crystal & space group & system & method & remark & result \\
\hline
Al$_{3}$As$_{2}$Sb & P3m1 & - & PBEsol+D3 & - & volume 25 Å³ per atom \\
sodium tin bromide (Na$_{2}$SnBr$_{4}$) & Cmmm & - & GGA-PBEsol & - & elastic Debye temperature 150.1 K \\
YSi$_{2}$NbO$_{8}$ & I$\bar{4}$m2 & at the lattice parameters of LaSi$_{2}$NbO$_{8}$ & GGA-PBEsol & - & computed smallest direct gap 2.517 eV \\
lutetium aluminum gallium nitride (Lu$_{2}$Al$_{2}$GaN$_{5}$) & R$\bar{3}$m & -3.6% uniaxial deformation along [1$\bar{1}$00] & r²SCAN & - & static dielectric constant 50 \\
half-Heusler ZrPdSn & - & +2% biaxial strain parallel to (111), zero out-of-plane strain & GW (G0W0@PBEsol) & - & computed band gap 0.6 eV \\
zinc hexafluorostannate (ZnSnF$_{6}$) & R$\bar{3}$ & - & HSE & - & computed band gap 4.1 eV \\
Ga4N3P & Pm & - & r2SCAN0 & - & volume 13 Å³ per atom \\
HfZr3Ag2 & P4mm & - & r2SCAN+D3(BJ)-ATM & - & volume 21 Å³ per atom \\
CaAgSCl & R$\bar{3}$m & - & rVV10 & - & elastic Debye temperature 247.3 K \\
Li-La-Sc-Cd compound LiLaScCd & F$\bar{4}$3m & - & GGA-PBEsol & - & lowest optical phonon at the zone centre (negative if imaginary) 103.8 cm⁻¹ \\
NaH$_{2}$N & Pmmn & - & r²SCAN & - & static dielectric constant 19 \\
CdZrSeO6 & P312 & - & LAK & - & formation energy -1.8 eV per atom \\
hafnium ruthenium nitride (Hf$_{2}$RuN) & Immm & - & HSE & - & computed band gap 0.0 eV \\
Ga$_{2}$NP & P3m1 & - & GGA-PBEsol & - & lowest optical phonon at the zone centre (negative if imaginary) 63.96 cm⁻¹ \\
aluminum orthophosphate (AlPO$_{4}$) & P2$_{1}$ & (001) in-plane biaxial strain of -1.2% & PET-OMat-S (machine-learned potential) & without LO-TO splitting & highest zone-center phonon frequency 1230 cm⁻¹ \\
In4Sn & C2/m & - & r²SCAN & - & volume 27 Å³ per atom \\
WMoPt2 & P4/mmm & on the lattice of WMoRh2 & HSE & - & density of states within about 0.2 eV of the Fermi level 0.668 states/eV per atom; mean Fermi velocity 4.765 10⁵ m/s \\
NaLiTeO$_{4}$ & I$\bar{4}$ & +0.8% uniaxial deformation along [110] & PET-OMAD-S (machine-learned potential) & without LO-TO splitting & highest zone-center phonon frequency 775 cm⁻¹ \\
Ga2AlNP2 & P3m1 & +2% biaxial strain in the (0001) plane & r²SCAN & - & lattice constant a 3.725 Å; lattice constant c 8.824 Å; density 3.796 g/cm³; mean distance to the nearest neighbour 2.153 Å; shortest distance from P to its first shell of neighbours 2.310 Å; longest distance from P to its first shell of neighbours 2.338 Å \\
ordered AgGaSe₀.₅S₀.₅Te & C2 & +0.5% equibiaxial strain in (001) & HSE & - & longest distance from Se to its first shell of neighbours 2.765 Å; strain normal to the (001) plane -0.552 % \\
Ag$_{2}$SiTeO$_{6}$ & R3 & - & r²SCAN & - & density 6.317 g/cm³; mean distance to the nearest neighbour 1.932 Å; lattice constant a 4.980 Å; lattice constant c 17.16 Å; mean distance from the Ag site to its first shell of neighbours 2.472 Å \\
Mg2Zn3Se4Te & R3m & -2.4% uniaxial strain along [1-100] & HSE & - & computed smallest direct gap 1.396 eV; energy relative to the unstrained cell 2.864 meV/atom; uniaxial stress, positive in tension -1.466 GPa \\
Ca-Mg-In-Zn compound Ca$_{2}$Mg$_{3}$InZn$_{4}$ & C222 & - & PET-OMAD-S (machine-learned potential) & - & volume 22 Å³ per atom \\
sodium lutetium bismuth oxide (NaLuBi$_{2}$O$_{6}$) & R3 & - & AK13 & - & computed smallest direct gap 1.236 eV \\